Computed values

With r²SCAN, we obtain for GdY2Zn6Al6 (Fmmm) an average volume per atom of 18 Å3/atom.

Calculations on the (100) surface of Cd2ZnSeTe2 (Cmc21) (19.8 Å film) with rMS-RPBEl yield a CBM depth below vacuum of 3.9 eV.

With PET-OMAD-S+D3(BJ) (machine-learned potential), we obtain for Pb substituting for In (site 1 of 5) in In5Ga3Te2Se6 (P1) (1 in 10) a substitution energy E_sub of 1.1 eV.

Calculations on tetragonal Pt₈In (I4/mmm) with HSE06 yield a density of states within about 0.2 eV of the Fermi energy of 0.752 states/eV per atom.

With PBEsol, we obtain for the orthorhombic CsOsNO₃(010) surface (Pnma) (3.6-Å-thick slab) a CBM depth below vacuum of 3.5 eV.

With PBEsol, we obtain for the tetragonal W₂Co(101) surface (I4/mcm) (5.5-Å-thick slab) a density of states within about 0.2 eV of the Fermi energy of 1.250 states/eV per atom.

Calculations on a neutral O interstitial in alpha-cristobalite GeO2 (P41212) (24-atom cell, O-rich) with HSE06 yield a formation enthalpy of 1.9 eV.

Calculations on Ag at the Pt position in tetragonal MgPt₂In (P4/mmm) (substitution level 1/16) with HSE06 yield a density of states within about 0.4 eV of the Fermi energy of 0.275 states/eV per atom.